Compound	Space group	System	Method	Result
Zr3RuRh2	P-3m1	Sc substituting for Zr (next to 5 Rh and 3 Ru), 1 in 18	GGA-PBEsol	density of states within about 0.4 eV of the Fermi energy 0.822 states/eV per atom
trigonal BaOsFeO₆	#149	neutral interstitial Fe (Feᵢ), 27-atom cell	r²SCAN	density of states within about 0.4 eV of the Fermi energy 0.361 states/eV per atom; spin polarization near EF -40.19 %; total magnetic moment per cell 15.96 μ_B; maximum site-projected spin moment 3.820 μ_B